Calculated properties

With HSE06, we obtain for tetragonal Pt2S4Si (P4/nmm) a calculated band gap of 2.2 eV.
Calculations on rhombohedral HgO6Rb2Se2 (R-3m) with r²SCAN yield a formation energy of -1.2 eV/atom.